compound & space group & theory & net magnetic moment [μB/atom] \\
\hline
sodium tin telluride (Na4SnTe4) & P-421c & r²SCAN & 0.00 \\